Simulation summary

1. Zr2Ni2InBi (I-42d, #122): r2SCAN meta-GGA energy above hull 0.0 meV/atom, cohesive energy 4.79 eV/atom, density 8.79 g/cm³, formation energy with spin-orbit coupling -0.541 eV/atom
2. Ba2GeO2Te2 (P21/m): r2SCAN+rVV10 calculated least direct gap 1.22 eV, calculated band gap with spin-orbit coupling 1.08 eV
3. Sr2Ag4SnBi3 (P-4m2): r2SCAN+rVV10 formation energy -0.37 eV per atom
4. K3La2YO6 (C2/m, #12): r2SCAN meta-GGA hole mass (at 4° from a) 2.4 m_e, hole mass (along b) 2.7 m_e, hole mass (at 4° from the normal to the ab plane) 32 m_e
5. NiAuZn (P21/m): r2SCAN meta-GGA states at the Fermi level 0.42 per eV per atom
6. Ta2V3Ir (P63/mmc, #194): r2SCAN meta-GGA quadrupole coupling size (V) 3.28 MHz, highest NQR line (V) 0.647 MHz
7. MgTiNiIr (F-43m, #216): r2SCAN meta-GGA electrons per atom (filled shells, Ti 3d) 2.9, band centre from the Fermi level (filled shells, Ti 3d) -2.70 eV, electrons per atom (filled shells, Ni 3d) 8.9, band centre from the Fermi level (filled shells, Ni 3d) -2.29 eV, electrons per atom (filled shells, Ir 5d) 8.3, band centre from the Fermi level (filled shells, Ir 5d) -3.35 eV
8. Sc2VO5 (Pna21): r2SCAN+U electron mass (along c) 1.1 m_e, electron mass (along a) 28 m_e